Computed values

Task: estimate the r2SCAN+rVV10 result for In2HfS3 (P21/m).
Answer: heat of formation -1.1 eV per atom